wurtzite InP [P63mc], (10-10) surface, 3.6 Å film; DFT (LDA); mean distance to the nearest neighbour: 2.461 Å; distance between the film's outermost nuclei: 1.800 Å; shortest distance between two atoms: 2.461 Å
ordered Cs₀.₅K₁.₅PtC₂ [#156]; DFT-PBE; formation energy: -0.1 eV per atom
GaCsS₂-mC16(001) surface [#15], film thickness 11.0 Å; HSE06@PBE; calculated band gap: 3.7 eV
marcasite RuP₂, neutral phosphorus vacancy, 24-site supercell, μ_Ru at the Ru-rich limit; DFT-PBE; formation energy: 2.4 eV